Computed values

[r2SCAN+rVV10] (111)-oriented CoSi2 with a bare surface ending in the atomic planes Si, Co, Si, surface Si atom (bonded to 3 Co and 2 Si, and to O of the adsorbate; level with the adsorbate-free surface's top heavy atom; one of 2 alike) beside intact adsorbed Si(OEt)4, adsorbed at an areal density of 0.91/nm²: minimum Si–Co bond length = 2.25 Å, d_max(Si–Co) = 2.27 Å, smallest bonded Si–Si distance = 2.56 Å, d_max(Si–Si) = 2.57 Å, distance from surface Si to the bonded O atom of the adsorbate = 1.80 Å